Simulation summary

Within r2SCAN, HfO$_{2}$ (polar orthorhombic Pca2₁) doped with Pr on 18.8% of the cation sublattice and charge-balanced by vacancies on 4.69% of O sites (zero stress, one Hf$_{26}$Pr$_{6}$O$_{61}$ special quasirandom structure (SQS)) (remark: not checked against measurements; the polar phase is strongly distorted) is found to have a mean electronic dielectric constant of 4.58.

tetragonal (P42/nmc) Hf$_{0.5}$Zr$_{0.5}$O$_{2}$ co-doped with 9.38 at.% Sc and 9.38 at.% V (cation basis) (zero stress, one Hf$_{13}$Zr$_{13}$Sc$_{3}$V$_{3}$O$_{64}$ special quasirandom structure (SQS)) was studied in HSE06 (remark: not checked against measurements; the tetragonal cell is distorted, and is tetragonal only on average), where its mean electronic dielectric constant equals 4.66.

tetragonal (P42/nmc) HfO2 with Li on 6.25% of the cation sites and compensating vacancies on 4.69% of the O sites (stress-free, one quasi-random Hf30Li2O61 cell) was studied in r2SCAN (remark: not checked against measurements; the tetragonal cell is distorted, and is tetragonal only on average), where its mean electronic dielectric constant equals 4.54.

Within r2SCAN+rVV10, ZrO$_{2}$ (polar orthorhombic Pca2₁) doped with Tb on 18.8% of the cation sublattice and charge-balanced by vacancies on 4.69% of O sites (zero stress, one Zr$_{26}$Tb$_{6}$O$_{61}$ special quasirandom structure (SQS)) (remark: not checked against measurements; the polar phase is strongly distorted; a more distorted form of the stress-free polar phase is lower) is found to have a mean electronic dielectric constant of 4.84.

Within r2SCAN, the P21/c monoclinic phase of Hf$_{0.5}$Zr$_{0.5}$O$_{2}$ with Sc dopants on 12.5% of cation sites and Mo co-dopants on 6.25% (zero stress, one Hf$_{13}$Zr$_{13}$Sc$_{4}$Mo$_{2}$O$_{64}$ special quasirandom structure (SQS)) (remark: not checked against measurements) is found to have a mean electronic dielectric constant of 4.93.

tetragonal (P42/nmc) Hf$_{0.5}$Zr$_{0.5}$O$_{2}$ co-doped with 6.25 at.% Mg and 12.5 at.% Nb (cation basis) (zero stress, one Hf$_{13}$Zr$_{13}$Nb$_{4}$Mg$_{2}$O$_{64}$ special quasirandom structure (SQS)) was studied in HSE06 (remark: not checked against measurements; the tetragonal cell is distorted, and is tetragonal only on average), where its mean electronic dielectric constant equals 4.60.